First-principles data

Crystal, Symmetry, System, Theory, Result
CuO4RhZn, Imma, "neutral Zn_Rh, 28-atom cell, chemical potentials of the pure elements", MACE-MPA-0 (machine-learned potential), formation energy E_f -0.3 eV
Hf2TaAu, P4/mmm, "(110) surface, 9.5 Å film", HSE06, computed band gap 0.0 eV